Computed values

## amorphous gallium zinc oxide with an atomic Ga:Zn ratio of 1:5, H atom (of a hydroxyl; nearest O at 0.966 and 2.23 Å; its O has Zn at 1.99 Å (which has 4 O), Zn at 2.03 Å (4 O), Zn at 2.31 Å (5 O)) at an O vacancy holding two H (charge +2; as one H on metal and a hydroxyl; the missing O was bonded to 4 Zn; nearest metals Zn at 1.9 Å, Zn at 1.9 Å, Zn at 2.3 Å, Zn at 2.9 Å and Zn at 3.1 Å)
HSE06 on r2SCAN geometries results
remark: such values missed their lab check, which had only other elements; a learned potential made the glass
²H C_Q: 0.307 MHz
ηQ: 0.06